Computed values

When B3P2Sb [Imm2] is calculated with revPBE+D3(BJ), the bulk modulus is 149 GPa.